Crystal, Symmetry, Case, Theory, Remark, ΔH_f [eV per atom]
Ti2Si3C5, P3m1, -, DFT (LDA), doubtful: it includes the strain energy of another functional's geometry, -0.2
Au4Ag, R-3m, -, DFT-PBE, -, 0.0
AuBeSb, P63mc, -, DFT-PBEsol, -, 0.0
LaNbN2Cl2, R3m, "sheet, 1 layer", PET-OMat-S+D3(BJ) (machine-learned potential), -, -1.6
SnGeSi18, Cm, -, SCAN, doubtful: it includes the strain energy of another functional's geometry, 0.0
orthorhombic In3PAsSb, Imm2, -, RPBE, doubtful: it includes the strain energy of another functional's geometry, -0.2
ordered Mg0.5Cd0.5I0.5Cl1.5, -, freestanding sheet, PET-MAD-S 1.6 (machine-learned potential), -, -1.6
Al2CoCu, P4/mmm, -, DFT (LDA), doubtful: it includes the strain energy of another functional's geometry, -0.4